How well do first-principles methods describe PbZrF6 (Cmme)?

### Density
| source | value | notes |
|---|---|---|
| expt. | 5.9 g/cm³ | - |
| PBE0 | 5.99 g/cm³ | calculated |
| HSE06 | 5.978 g/cm³ | calculated |
| PBE | 5.82 g/cm³ | calculated |
| r²SCAN | 6.07 g/cm³ | calculated |
| r2SCAN+rVV10 | 6.19 g/cm³ | calculated |